Simulation summary

Formula, Space group, System, expt., Theory, IP [eV]
CsSbClF3, I-42m, "(112) surface, ending in SbF2 over 2 F, from the bulk band edges", -, HSE06, 6.69
Ba6Te2Se3S, C2/m, "(11-2) facet, terminated by Ba6Te2Se3S over Ba6Te2Se3S, from the bulk band edges", -, r2SCAN+rVV10, 4.48
SrCuSbOSe2, P21/m, "(001) facet, terminated by Cu over Se, from the bulk band edges", -, HSE06, 5.46
Rb2WCl6, C2/m, "(20-1) facet, terminated by RbCl3 over W, from the bulk band edges", -, r2SCAN+U+rVV10, 6.04
RuMo2S4, P-1, "(100) surface, ending in S over MoS, from the bulk band edges", -, r2SCAN, 5.30
Ba3Sr4O7, Immm, "(011) facet, terminated by half a plane of O over Sr, O, Sr, O and Ba, from the bulk band edges", -, r2SCAN, 3.62
Ag2CdGeTe4, I-4, "(112) facet, terminated by 3 Te over Ag2CdGe, from the bulk band edges", -, HSE06, 5.63
CuInTeS, Cc, "(11-1) surface, ending in Cu over Te, from the bulk band edges", -, HSE06, 5.51
Ag2GaAlSe4, I-4, "(101) surface, ending in Se over Ga, from the bulk band edges", -, HSE06, 6.24
CaGa4O7, C2/c, "(100) facet, terminated by half a plane of CaO over 2 O, from the bulk band edges", -, HSE06, 7.17
orthorhombic Gd2TiO5, -, "(210) facet, terminated by 3 O over O, from the bulk band edges", -, HSE06, 7.19
SrCaSeS, R3m, "(10-17) facet, terminated by half a plane of Se over Ca, from the bulk band edges", -, HSE06, 5.58
AgC5O3NH4S, C2, "(101) facet, terminated by O over H, from the bulk band edges", -, r2SCAN+rVV10, 5.99
C16H10AgClN2O4, Pc, "(010) facet, terminated by O over 2 H (out of C2H2N2), 2 C (out of C2H), ClO (out of C2H2ClO), C2H2O2, C2H2 (out of C2H2ClO), H (out of C2H), H, AgC2, 2 C, C2N2 (out of C2H2N2) and CH2, from the bulk band edges", -, r2SCAN+rVV10, 7.20
layered LiRhO2, -, "(10-17) facet, terminated by half a plane of Li over O, from the bulk band edges", -, HSE06, 5.03
33R-carborundum, R3m, "(11-20) facet, terminated by SiC over SiC, from the bulk band edges", "SiC (cubic, F-43m): ionisation energy = 7 eV (photoemission threshold)", HSE06, 6.47
Zn3BeSe4, I-42m, "(110) facet, terminated by Se over 2 Zn, from the bulk band edges", -, HSE06, 6.28
IO2F (iodine dioxide fluoride), P212121, "(001) facet, terminated by O over F, from the bulk band edges", -, HSE06, 9.84
MgCd3Te4, P-43m, "(100) surface, ending in half a plane of Cd over 2 Te, from the bulk band edges", -, HSE06, 5.75
Ba2Ca(BO3)2, C2/m, "(001) surface, ending in Ba over 2 O, from the bulk band edges", -, r2SCAN, 4.29
Ba2Si, Pnma, "(101) surface, ending in Ba over Si, from the bulk band edges", -, r2SCAN, 2.25
CoCrO4 (cobaltous chromate), Cmcm, "(112) facet, terminated by O over O, from the bulk band edges", -, r2SCAN+U, 7.64
Bi2Te2O5(TeO3)2, P21/c, "(011) surface, ending in O over BiTeO, O and TeO, from the bulk band edges", -, r2SCAN, 5.81
Ba5Bi3, P63/mcm, "(10-11) surface, ending in half a plane of Ba over Bi, Ba, BaBi, Ba, Bi, 2 Ba and Bi, from the bulk band edges", -, HSE06, 2.80